Calculated properties

crystal; space group; system; method; remark; result
Al2B2N3P; Pmm2; pressure: 0.5 GPa; rev-vdW-DF2; -; "longest distance from Al to its first shell of neighbours 1.949 Å; change in volume -1.506 %"
lithium germanide Li3Ge2; P4/mbm; -; PET-OMat-S (machine-learned potential); -; bulk modulus 34 GPa
hafnium tin oxide HfSn3O8; I-42m; pressure: 5 GPa; GGA-PBEsol; -; hole mass (harmonic mean over directions) 1.889 m_e
yttrium scandium aluminum nitride YSc2AlN4; I-4m2; +1.5% equibiaxial strain in (001), other strain components zero; PET-OMat-S (machine-learned potential); -; "energy relative to the unstrained cell 6.948 meV/atom; mean in-plane stress, positive in tension 6.007 GPa"
hafnium zirconium oxide HfZrO4; P21/m; -; CHGNet 0.3.0+D3(BJ) (machine-learned potential); -; volume 11 Å³/atom
w-BN; P63mc; uniaxial strain ∥ [1-100]: +1.2%; GFN1-xTB (tight binding); -; "hole mass (harmonic mean over directions) 0.985 m_e; energy relative to the unstrained cell 2.264 meV/atom; uniaxial stress, positive in tension 10.18 GPa"
LaSbN2I2; Pmm2; pressure: 4 GPa; PBE+D3(BJ); -; "lattice constant a 3.785 Å; lattice constant b 4.086 Å; lattice constant c 9.385 Å; density 6.206 g/cm³; mean distance to the nearest neighbour 2.469 Å"
bismuth titanium aluminum oxide Bi2TiAlO6; R3; -; r²SCAN; -; energy of formation -2.2 eV/atom
niobium selenide NbSe2; -; 2D slab; GGA-PBE; -; "density of states within about 0.2 eV of the Fermi level 0.700 states/eV per atom; mean in-plane Young's modulus of the sheet 72.05 N/m"
calcium manganese selenide CaMnSe2; I41/amd; -; r²SCAN; doubtful: it includes the strain energy of another functional's geometry; energy of formation -1.6 eV/atom
TiTaGe2Si2; F222; uniaxial strain ∥ [100]: -2.25%; r²SCAN; -; "lattice constant a 4.795 Å; lattice constant b 8.532 Å; lattice constant c 8.713 Å; density 8.016 g/cm³; mean distance to the nearest neighbour 2.567 Å; shortest distance from Si to its first shell of neighbours 2.546 Å"
Zr5C2N3; C2/m; -; GGA-PBE; -; density of states within about 0.2 eV of the Fermi level 0.255 states/eV per atom
GeSi4C5; R3m; -; PET-OMAD-S (machine-learned potential); -; "shear modulus (Hill average) 168.1 GPa; Young's modulus (Hill average) 396.5 GPa; elastic constant C11 451.8 GPa; elastic constant C12 108.3 GPa; elastic constant C13 56.99 GPa; elastic constant C33 507.9 GPa"
Cr3TaCN3; P3m1; uniaxial strain ∥ [0001]: +0.8%; PET-MAD-S 1.6 (machine-learned potential); without LO-TO splitting; top optical phonon 713 cm-1
SnGeS2; -; 2D slab, +1.5% in-plane uniaxial strain perpendicular to the shortest lattice vector; DFT-LDA; -; computed band gap 0.9 eV
monoclinic BaBiO3; C2/m; +0.5% biaxial strain in the (001) plane; r²SCAN; -; "longest distance from Bi to its first shell of neighbours 2.309 Å; strain normal to the (001) plane -0.477 %"
Ta5AlSiC3; R3m; -; AM05; -; density of states within about 0.2 eV of the Fermi level 0.345 states/eV per atom
Ti4Ru2CN; P-3m1; -; SevenNet-0 (machine-learned potential); -; "shear modulus (Hill average) 61.32 GPa; Young's modulus (Hill average) 170.2 GPa; elastic constant C11 329.3 GPa; elastic constant C12 204.1 GPa; elastic constant C13 211.4 GPa; elastic constant C33 368.1 GPa"
Ge2CO6; C2; +4.5% shear strain between [010] and [100]; HSE06@PBE; -; computed smallest direct gap 5.792 eV
Ge4S5Te3; Cm; using the Sn4S5Te3 cell parameters; GGA-PBEsol; -; "mean distance to the nearest neighbour 2.402 Å; mean distance from the Ge site to its 6 nearest neighbours 2.706 Å"
WCoSi; Amm2; -1.6% uniaxial strain along [010]; GGA-PBE; -; computed band gap 0.0 eV
WMoSe2Te2; P-6m2; -; GLLB-SC; -; mean electron mass 0.66 m_e
VZn2Al intermetallic; P4/mmm; biaxially strained by -2% in the (100) plane; GGA-PBE; -; "density of states within about 0.2 eV of the Fermi level 0.341 states/eV per atom; mean Fermi velocity 4.359 10⁵ m/s; energy relative to the unstrained cell 9.448 meV/atom; mean in-plane stress, positive in tension -5.292 GPa"
CaPt5 intermetallic; P6/mmm; +2% equibiaxial strain in (11-20), other strain components zero; DFT-LDA; -; density of states within about 0.2 eV of the Fermi level 0.621 states/eV per atom